Computed values

* m-hafnium(IV) oxide, substitutional La on the Hf site neighboring substitutional Ta on the Hf site, charge +1, spin 1/2, about C1 symmetry, nucleus: Hf with 7 O at 2.02 to 2.49 Å, 2.04 Å from the atom with the most spin: r²SCAN on HSE06 geometries (remark: the isotropic part lacks core polarization) isotropic hyperfine coupling constant of ¹⁷⁷Hf -18.5 MHz, ¹⁷⁷Hf dipolar HFC A_dip (A∥ = A_iso + 2A_dip) -0.81 MHz